Simulation summary

Li3CrO4 (space group #31), start: r²SCAN+U
functional: spin-polarised G0W0@r2SCAN+U
energy separation from the CBM up to the lowest empty d state in one-shot GW on r2SCAN+U: 0.00 eV

ferrous pseudobrookite (FeTi2O5), start: r²SCAN+U
functional: spin-polarised G0W0@r2SCAN+U
energy separation from the CBM up to the lowest empty d state in one-shot GW on r2SCAN+U: 0.00 eV